First-principles data

CuZn2AlTe4 in I-42m, tetragonal by AFQMC on cohesion (against r2SCAN+rVV10) -> auxiliary-field quantum Monte Carlo correction to the cohesive energy -0.16 eV atom⁻¹